With PBEsol on HSE06 bands, we obtain for p-type carriers in zircon (ZrSiO$_{4}$) (remark: Along at least one direction, the mobility isn't converged) an effective density of states at 300 K of 17 ×10¹⁹ per cm³, a modelled Seebeck coefficient at 1e18 per cm3 at 300 K of 590 μV/K, a modelled highest power factor at 300 K of 5.8 μW/(cm K²), an electronic permittivity of 3.70, a static permittivity of 12.5 and a highest phonon energy of 137 meV.
With PBEsol on HSE06 bands+SOC, we obtain for electron transport in PtS [P4$_{2}$/mmc] (remark: Along at least one direction, the mobility isn't converged) an effective density of states at 300 K of 2.5 ×10¹⁹ per cm³, a modelled Seebeck coefficient at 1e18 per cm3 at 300 K of -440 μV/K, a modelled highest power factor at 300 K of 43 μW/(cm K²), an electronic permittivity of 11.6, a static permittivity of 12.6 and a highest phonon energy of 57 meV.
With PBEsol on HSE06 bands, we obtain for p-type carriers in ecandrewsite (TiZnO$_{3}$) (remark: Along at least one direction, the mobility isn't converged; The power factor isn't converged with the carriers' mesh of wavevectors) an effective density of states at 300 K of 35 ×10¹⁹ per cm³, a modelled Seebeck coefficient at 1e18 per cm3 at 300 K of 670 μV/K, a modelled highest power factor at 300 K of 18 μW/(cm K²), an electronic permittivity of 4.90, a static permittivity of 25.9 and a highest phonon energy of 98 meV.
With PBEsol on HSE06 bands, we obtain for electron transport in wurtzite GaP [P6$_{3}$mc] (remark: The mobility isn't shown to be converged with the carriers' mesh of wavevectors; Its two meshes differ by a factor of 1.5 or more, so the mobility and what follows from it may be far off) an effective density of states at 300 K of 2.1 ×10¹⁹ per cm³, a modelled Seebeck coefficient at 1e18 per cm3 at 300 K of -500 μV/K, a modelled highest power factor at 300 K of 72 μW/(cm K²), an electronic permittivity of 9.40, a static permittivity of 11.4 and a highest phonon energy of 48 meV.
With PBEsol on HSE06 bands+SOC, we obtain for electron transport in ordered GeTe$_{0.875}$Se$_{0.125}$ [R3m] (remark: Along at least one direction, the mobility isn't converged) an effective density of states at 300 K of 0.35 ×10¹⁹ per cm³, a modelled Seebeck coefficient at 1e18 per cm3 at 300 K of -290 μV/K, a modelled highest power factor at 300 K of 14 μW/(cm K²), an electronic permittivity of 28.9, a static permittivity of 55.9 and a highest phonon energy of 23 meV.
With PBEsol on HSE06 bands, we obtain for holes in delafossite AgAlO2 [R-3m] (remark: The mobility isn't shown to be converged with the carriers' mesh of wavevectors; The power factor isn't converged with the carriers' mesh of wavevectors) an effective density of states at 300 K of 68 ×10¹⁹ per cm³, a modelled Seebeck coefficient at 1e18 per cm3 at 300 K of 700 μV/K, a modelled highest power factor at 300 K of 53 μW/(cm K²), an electronic permittivity of 5.10, a static permittivity of 9.7 and a highest phonon energy of 98 meV.
Calculations on p-type carriers in CdAs$_{2}$ [I4$_{1}$22] with PBEsol on HSE06 bands+SOC (remark: Along at least one direction, the mobility isn't converged; The power factor isn't converged with the carriers' mesh of wavevectors) yield an effective density of states at 300 K of 0.95 ×10¹⁹ per cm³, a modelled Seebeck coefficient at 1e18 per cm3 at 300 K of 400 μV/K, a modelled highest power factor at 300 K of 11 μW/(cm K²), an electronic permittivity of 13.2, a static permittivity of 19.3 and a highest phonon energy of 32 meV.
Calculations on p-type carriers in chalcopyrite AlAgSe$_{2}$ [I-42d] with PBEsol on HSE06 bands+SOC (remark: Along at least one direction, the mobility isn't converged) yield an effective density of states at 300 K of 4.2 ×10¹⁹ per cm³, a modelled Seebeck coefficient at 1e18 per cm3 at 300 K of 480 μV/K, a modelled highest power factor at 300 K of 6.3 μW/(cm K²), an electronic permittivity of 5.90, a static permittivity of 8.4 and a highest phonon energy of 48 meV.